DFT results

Task: estimate the r2SCAN result for magnesium impurity at the Σ5 (310)[001] symmetric tilt boundary in fcc iridium (substitutional at Ir site, 1.07 solute atoms/nm²).
Answer: shortest Mg-Ir contact 2.75 Å, Bader charge of the Mg solute 1.66 e and GB expansion along the plane normal, referenced to the clean GB 0.01 Å

Task: estimate the rev-vdW-DF2 result for HCO adsorbed on Si-terminated ZrSi2(021) (axes c < a < b) (remark: this method missed its lab check).
Answer: formation energy referenced to gas-phase CH4, H2O and H2 1.15 eV